DFT (r2SCAN) run on CdAl4P4Se in R3m, rhombohedral finished: square root of the c-axis mean-square displacement (MSD) of Cd at 298 K = 0.105 Å, square root of the mean-square displacement (MSD) of Cd along an axis normal to c at 298 K = 0.138 Å, square root of the c-axis mean-square displacement (MSD) of Al at 298 K = 0.089 Å, square root of the mean-square displacement (MSD) of Al along an axis normal to c at 298 K = 0.089 Å, square root of the c-axis mean-square displacement (MSD) of P at 298 K = 0.086 Å, square root of the mean-square displacement (MSD) of P along an axis normal to c at 298 K = 0.085 Å
r2SCAN with HSE06 band edges run on NaY(PO4)F in C2/m, O on F's site, in the growth that favours it most (remark: further charges may be stable) finished: formation energy (charge +1, Fermi level at VBM) = 0.43 eV, formation energy (charge 0, Fermi level at VBM) = 1.86 eV, formation energy (charge -1, Fermi level at VBM) = 4.16 eV
DFT (r2SCAN) run on Ca5Ga3 in I4/mcm finished: pressure coefficient of the highest-frequency mode = 5.6 cm-1/GPa, Grüneisen parameter of the highest-frequency mode = 0.82, lowest Grüneisen parameter among modes from 50 cm-1 upward = 0.2, bulk modulus B = 33 GPa
DFT (r2SCAN) run on RbOsV2O8 in P-1 finished: net magnetization = 0.0 μB/atom
r2SCAN with HSE06 band edges run on H-LaBO3 in P21/m, Tm on La's site, in the growth that favours it most (remark: further charges may be stable) finished: formation energy ΔEf with the Fermi level at the center of the bandgap = 0.72 eV
DFT (r2SCAN) run on Ca2AuZn in P21/m, monoclinic, 197Au Mössbauer resonance finished: Mössbauer quadrupole splitting of gold = 1.61 mm/s, electric field gradient (EFG) Vzz at gold nuclei = 13.4 ×10²¹ V/m², Au-site field-gradient asymmetry parameter = 0.93
r2SCAN+U+rVV10 shifted to the HSE06 gap run on InCrF3 in C2/m, monoclinic finished: real part of the complex refractive index at 589 nm = 2.31
DFT (r2SCAN) run on SrCuNpS3 in Cmcm, orthorhombic finished: Sr-site field-gradient asymmetry parameter = 0.94, electric field gradient (EFG) Vzz at copper nuclei = -1.46 ×10²¹ V/m², Cu-site field-gradient asymmetry parameter = 0.61
DFT (r2SCAN) run on CoPt in P4/nmm, tetragonal finished: electric field gradient (EFG) Vzz at platinum nuclei = 4.52 ×10²¹ V/m², Pt-site field-gradient asymmetry parameter = 0.00
DFT (r2SCAN) run on BaCa2IrO5 in Immm finished: bulk modulus B = 137 GPa
DFT (r2SCAN) run on Sc3Au3Sb4 in I-43d, cubic finished: unsigned quadrupole coupling constant (QCC) of Au = 27.5 MHz, highest zero-field quadrupole resonance frequency of the Au nuclei = 13.8 MHz
DFT (r2SCAN) run on SrAlGeH in P3m1, trigonal, at 600 K finished: heat-capacity-weighted phonon–phonon linewidth in per cent of frequency = 3.3